Calculated properties

DFT-PBEsol gives V2Pd3Zn (P4/mmm) a formation energy of -0.33 eV per atom.
DFT-r2SCAN gives TaZnAl2 (P4/mmm) a formation energy of -0.20 eV per atom.